Computed values

rock-salt sodium chloride [Fm-3m], (001) surface, 14.0 Å film | vdW-DF-cx | electron affinity: 1.2 eV; vs experimental value: NaCl (rock salt, Fm-3m): electron affinity = 0.5 eV (single crystal, from lowering of Na work function at Na colloids in NaCl, photoconductivity versus photoemission threshold)